{"compound": "Cd₄IrAuIn₂", "space_group": "P6̄m2, no. 187", "method": "PET-MAD-S 1.6 (machine-learned potential)", "atomic volume [A^3/atom]": 20.6}
{"compound": "AgMn₂SbTe₄", "space_group": "I4̄2m, no. 121", "method": "PBEsol+DMFT", "remark": "not the ground state", "calculated band gap [eV]": 0.99}
{"compound": "Zr₂RuGe₂", "space_group": "P4/mbm, no. 127", "method": "PET-OMat-S (machine-learned potential)", "formation energy [eV/atom]": -0.75}
{"compound": "AlBrI₂", "space_group": "P1̄, no. 2", "system": "4 GPa", "method": "GW (G0W0@HSE06)", "calculated minimum vertical band gap [eV]": 4.744}